At the PBE0-D3(BJ)//ωB97X-D3(BJ) level, the gas-phase dissociative electron attachment e⁻ + MoCl3(NMe2) → MoCl2(NMe2)⁻ + Cl (remark: not checked against measurements) shows a thermochemical threshold at 0 K of 2.16 eV.

At the B2GP-PLYP-D3(BJ)//ωB97X-D3(BJ) level, ion-pair production in the gas phase (e + SnH2(PH3) → PH3⁺ + SnH2⁻ + e) (remark: not checked against measurements) shows a thermochemical threshold at 0 K of 9.25 eV.